Computed values

RuSi (ruthenium monosilicide) (Pm-3m), cadmium diffusing by the vacancy mechanism, on Ru's site, paired with a vacancy of Ru; r²SCAN (remark: not checked against measurements; may not be converged with the cell's size); impurity–vacancy binding energy (positive if attractive): 0.37 eV
an O vacancy near the interface of amorphous Al2O3 on amorphous SiO2, 6.1 Å into the amorphous SiO2 from interface 1, total charge 0, reaction: among the atoms of Si-Si + a free H atom, a step that forms Si-H; LC-ωPBE (remark: one path at one site in one model; a more direct path may be much lower; not checked against measurements); Ea (forward): 0.08 eV; backward barrier: 3.59 eV
aqueous-phase Ge–O bond scission by F⁻ in the Ge(OH)3-OSiH3 model cluster for the oxide of SiGe, 1 further explicit water, etchant at 1 mol/L, associative path; PBE0-D3(BJ)/SMD//B3LYP-D4 (remark: this method missed its lab check; with so few waters the separated reactants lie too high, so the etchant seems too reactive); free energy of the pre-reaction complex with respect to the isolated reactants at 25 °C: -16.1 kJ mol⁻¹; ΔG_TS1 relative to the sum of the isolated reactants (Ge–F bond making, T = 25 °C): -3.1 kJ mol⁻¹; ΔGIM relative to the sum of the isolated reactants (adduct intermediate, T = 25 °C): -30.8 kJ mol⁻¹; ΔG_TS2 relative to the free reactants (Ge-O breaking, T = 25 °C): 19.9 kJ mol⁻¹; relative Gibbs energy of the post-reaction complex (25 °C, separated reactants as zero): -18.8 kJ mol⁻¹
the aqueous cleavage of the Si-Ge bond of Si(GeH3)(OH)2-GeH3 (a cluster model of SiGe) by water, 6 further explicit waters, in pure water, associative path; r2SCAN-D4/SMD//B3LYP-D4 (remark: this method missed its lab check); free energy of the pre-reaction complex with respect to the isolated reactants at 25 °C: 3.7 kJ mol⁻¹; ΔG_TS1 relative to the sum of the isolated reactants (Si–O bond making, T = 25 °C): 54.1 kJ mol⁻¹; Gibbs energy change from the separated reactants to the first intermediate (adduct) at 25 °C: 47.8 kJ mol⁻¹; free-energy change from the separated reactants to the second transition state (Si–Ge bond scission accompanied by hydrogen transfer) at 25 °C: 57.0 kJ mol⁻¹; Gibbs free energy change at 25 °C from the separated reactants to the second intermediate, with the bond broken and a new group bonded to the central atom: 31.0 kJ mol⁻¹; relative Gibbs energy of the post-reaction complex (25 °C, separated reactants as zero): -86.8 kJ mol⁻¹